We ran vdW-DF3-opt2 on SrLi2S2 [P-3m1] and found that its calculated electronic band gap is 3.16 eV.
We ran WC on Ga2AlNAs2 [Imm2, No. 44] and found that its calculated electronic band gap is 0.00 eV.